DFT results

Within HSE06 ΔSCF on r²SCAN+rVV10 geometries, a surface Zn atom (bonded to 4 O; 1.3 Å below the adsorbate-free surface's top heavy atom; one of 3 alike) beside intact adsorbed Hf(NMe2)4 on hydroxylated wurtzite ZnO(0001), with 5.6 bridging OH per nm² (coverage 0.92 per nm²) (remark: its lab check passed, but had no case like this; the slab has an unscreened polarization field; the slab's own field lowers the top's lines by roughly 0.2 eV against the substrate's; its calibration, in a metal, may not carry over; a bond of the surface opens; less sure, as electrons probably drifted into a level that the hole pulls down) is found to have a Zn 2p3/2 binding energy (referenced to the vacuum level of the adsorbate-free surface, calibrated to one measured line) of 1024.61 eV.
A Zn atom (in C2H5Zn; bonded to C, and to 3 O of the surface) of the adsorbed product of the step O-H* + ZnEt2 → O-ZnEt* + C2H6 on La2O3(0001) (hexagonal, hydroxylated, 10.0 OH/nm²) (surface coverage 0.83 nm⁻²) was studied in PBEsol ΔSCF on r²SCAN+rVV10 geometries (remark: its lab check passed, but had no case like this; one of several forms of this termination; the surface is metastable, as it has a lower form; its calibration, in a metal, may not carry over; the product may have lower forms; a little less sure, as it converged slowly), where its Zn 2p3/2 binding energy (referenced to the vacuum level of the adsorbate-free surface, calibrated to one measured line) equals 1024.83 eV.